Simulation summary

According to rMS-RPBEl, WV₄Al in F4̄3m (remark: doubtful: it includes the strain energy of another functional's geometry) has an energy of formation of 0.03 eV per atom.

At the TPSS level, SrCuAlN in P4/nmm (remark: doubtful: it includes the strain energy of another functional's geometry) shows an energy of formation of -0.48 eV per atom.

At the PBEsol level, TiVN2 in R-3m (4 + 4 superlattice) shows an energy of formation of -1.57 eV per atom.

At the HSE06+D3(BJ) level, NbSe2 in R-3m shows an energy of formation of -0.92 eV per atom.